{"compound": "Y₁₀SiSb₅", "space_group": "Pmc2₁", "method": "r2SCAN+rVV10", "D(EF) [per eV per atom]": 0.68}
{"compound": "rubidium tetrachloroaurate(III)", "space_group": "C2/c", "method": "r2SCAN+rVV10", "C11 [GPa]": 23.6, "C12 [GPa]": 10.7, "C13 [GPa]": 12.2, "C22 [GPa]": 21.5, "C23 [GPa]": 13.3, "C33 [GPa]": 22.3}
{"compound": "Pd₉Zn₂Sb", "space_group": "P4/mmm", "method": "r2SCAN", "bare plasma frequency ωpl [eV]": 3.87, "RMS Fermi velocity [×10⁵ m/s]": 3.13, "ρ0 × λ [×10⁻¹⁶ Ω m²]": 12.5, "minimum plasma frequency [eV]": 3.78, "Drude plasma energy (maximum over directions) [eV]": 3.91, "best-axis ρλ [×10⁻¹⁶ Ω m²]": 12.0}
{"compound": "Zr₃In₂Al", "space_group": "P4/mmm", "method": "r2SCAN", "E_form [eV per atom]": -0.45}
{"compound": "Hf₂AgAu", "space_group": "P4mm", "method": "r2SCAN", "bare plasma frequency ωpl [eV]": 4.21, "RMS Fermi velocity [×10⁵ m/s]": 5.15, "ρ0 × λ [×10⁻¹⁶ Ω m²]": 15.4, "minimum plasma frequency [eV]": 3.61, "Drude plasma energy (maximum over directions) [eV]": 4.48, "best-axis ρλ [×10⁻¹⁶ Ω m²]": 13.4}
{"compound": "tripotassium sodium diselenate", "space_group": "C2/c", "method": "r2SCAN", "C11 [GPa]": 59.8, "C12 [GPa]": 25.1, "C13 [GPa]": 12.0, "C22 [GPa]": 63.9, "C23 [GPa]": 14.7, "C33 [GPa]": 77.0}
{"compound": "chromium(III) tantalate", "space_group": "P2₁/c", "method": "HSE06", "largest magnitude of the magnetisation integrated over one Cr-centred atomic sphere [μB]": 2.48}
{"compound": "Ti₂MnIr₂AgGa₂", "space_group": "P-4m2", "method": "r2SCAN", "E_form [eV per atom]": -0.52}
{"compound": "La3Pt8Cu", "space_group": "R3m", "method": "r2SCAN", "absorptive part of the interband relative permittivity at 3 eV": 15, "absorptive part of the interband relative permittivity at 5 eV": 9.2}
{"compound": "EuCrGeO5", "space_group": "Pbam", "method": "r2SCAN+U", "nearest-neighbour bond length d(Ge–O) [angstrom]": 1.77, "nearest-neighbour bond length d(Cr–O) [angstrom]": 1.94, "nearest-neighbour bond length d(Eu–O) [angstrom]": 2.31}
{"compound": "NbRuPtZn", "space_group": "I-4m2", "method": "r2SCAN", "real permittivity ε′ at 633 nm": 11, "imaginary part of the dielectric constant at a wavelength of 633 nm": 30}
{"compound": "ScMg₂Ru", "space_group": "P4mm", "method": "r2SCAN", "unscreened Drude plasma energy [eV]": 4.37, "lowest bare plasma energy over all polarisations [eV]": 4.27, "lowest-energy plasmon [eV]": 12.49, "percentage of solar radiation absorbed by an opaque slab [%]": 41, "fraction of daylight transmitted by a 10-nm-thick film [%]": 26, "hyperbolic window width [eV]": 0.00}
{"compound": "V₂RhIr", "space_group": "Amm2", "method": "r2SCAN", "NN V–V separation [angstrom]": 2.35, "nearest-neighbour bond length d(V–Ir) [angstrom]": 2.63, "nearest-neighbour bond length d(V–Rh) [angstrom]": 2.63}
{"compound": "Ta2MnFe5B2", "space_group": "P4/mbm", "method": "r2SCAN", "tantalum 5d density of states at the Fermi energy per eV per tantalum atom": 0.34, "manganese 3d density of states at the Fermi energy per eV per manganese atom": 0.58, "iron 3d density of states at the Fermi energy per eV per iron atom": 0.81, "boron 2p density of states at the Fermi energy per eV per boron atom": 0.11}
{"compound": "Ca₂Ni₂Ge₂N", "space_group": "C2/m", "method": "r2SCAN", "volume [A^3/atom]": 16.4}
{"compound": "Mg₂CoGe₂", "space_group": "C2/m", "method": "r2SCAN", "ρλ product along the least favorable axis [×10⁻¹⁶ Ω m²]": 36.3}
{"compound": "K₂CN₄O₅", "space_group": "P2₁/c", "method": "r2SCAN", "principal EFG component Vzz at the C site [×10²¹ V/m²]": 2.92, "asymmetry parameter η of the C EFG tensor": 0.10}
{"compound": "low-temperature dimagnesium nickel tetrahydride", "method": "r2SCAN shifted to the HSE06 gap", "n(0)": 2.48, "high-frequency dielectric constant": 6.13, "n(589 nm)": 2.71, "Δn (long-wavelength limit)": 0.013, "birefringence at a wavelength of 589 nm": 0.019, "energy at which direct absorption first reaches 1 per micrometre [eV]": 2.78}
{"compound": "RaCoCm2S5", "space_group": "I4/mcm", "method": "r2SCAN", "nearest-neighbour bond length d(Co–S) [angstrom]": 2.26, "minimum Cm–S interatomic distance [angstrom]": 2.78, "nearest-neighbour bond length d(Ra–S) [angstrom]": 3.40}
{"compound": "Fe2RuGa", "space_group": "P4/mmm", "method": "r2SCAN", "absorptive part of the interband relative permittivity at 3 eV": 14, "absorptive part of the interband relative permittivity at 5 eV": 7.2}
{"compound": "La₈RhIr₄", "space_group": "R-3m", "method": "r2SCAN", "volume [A^3/atom]": 31.5}
{"compound": "Ra₂VSe₄", "space_group": "P2₁/m", "method": "r2SCAN+rVV10", "absolute value of the spin moment μS at the V site (SOC included) [μB]": 0.97}
{"compound": "Nb₂In₅", "space_group": "P4/mbm", "method": "r2SCAN", "C11 [GPa]": 170, "C12 [GPa]": 60.9, "C13 [GPa]": 52.9, "C33 [GPa]": 234, "C44 [GPa]": 58.6, "C66 [GPa]": 60.1}
{"compound": "LiAm₂Br₆", "space_group": "C2/m", "method": "r2SCAN+rVV10", "nearest-neighbour bond length d(Am–Br) [angstrom]": 2.81, "nearest-neighbour bond length d(Li–Br) [angstrom]": 2.81}